With one-shot HSE06 on r2SCAN+rVV10 orbitals and geometries, we obtain for a Pca2_1 ZrO<sub>2</sub> (111) slab in vacuum (6 cation layers) (polar axis c, with 1 × (OH⁻ added on the positive face and H⁺ added on the negative face), doped with 1 La for Zr and 1 interstitial H per 46 Å² cell, dopants in the outermost cation layer at the polarization's positive face) (remark: the same calculation in r2SCAN+rVV10 missed its lab check) a segregation energy from the film's middle (negative if favorable) of -2.573 eV per La.